First-principles data

1. Zn₂AsBr (P2, monoclinic), +1.6% biaxial strain in the (001) plane, other dimensions held: PBE+D3(BJ) computed lowest direct bandgap 0.468 eV
2. monoclinic SnWSe<sub>4</sub> (P2/m), at a pressure of 2 GPa: rev-vdW-DF2 lattice parameter along the a axis 5.626 angstrom, cell parameter along the b axis 3.544 angstrom, c 6.890 angstrom, mass density 7.490 g/cm³, mean NN distance 2.569 angstrom, distance from tin to the closest atom in its first coordination shell 2.779 angstrom
3. trigonal Cd<sub>2</sub>SSe (P3m1), lattice parameters set to Hg<sub>2</sub>SSe values: HSE06 hybrid DFT computed lowest direct bandgap 1.689 eV
4. trigonal InGaNAs (P3m1), uniaxial ε_[1-100] = +3.6%, ε<sub>⊥</sub> = 0: revTPSS total DOS at the Fermi energy 0.349 states/eV per atom
5. cubic TaVCo<sub>4</sub> (F-43m), -2.4% strain applied along the [001] axis: CHGNet 0.3.0 (machine-learned potential) volume 12.0 Å^3/atom
6. Ge3Si (R3m): TPSS formation energy per atom 0.02 eV/atom
7. HfTi2CN2 (P3m1), on the lattice of HfZr2CN2: optB88-vdW DOS within ~0.2 eV of E<sub>F</sub> 0.435 states/eV per atom
8. Li2TiO3 (C2/c): DFT (PBEsol) total (electronic + ionic) dielectric constant 103.9; vs observed: Li2TiO3 (rock salt superstructure, C2/c): static permittivity 22 (ceramic, at microwave frequency)
9. trigonal Sn<sub>5</sub>Ge<sub>11</sub> (P3m1), at a pressure of 1 GPa: GFN1-xTB (tight binding) volume 26.4 Å^3/atom
10. tetragonal PdNiSi<sub>2</sub> (P4mm): LDA (VWN) computed E<sub>gap</sub> 0.00 eV
11. MgSiO3 (R32), +2.4% uniaxial strain along [1-100], other dimensions held: DFT (PBE) (remark: doubtful) hole effective mass (harmonic mean over directions) 2.551 m0
12. PdO (Fm-3m): r2SCAN meta-GGA mass density 8.973 g/cm³, mean NN distance 2.246 angstrom, lattice parameter along the a axis 4.492 angstrom, d<sub>min</sub>(Pd–any atom) 2.246 angstrom; vs observed: PdO (P42/mmc): density 8.3 g/cm³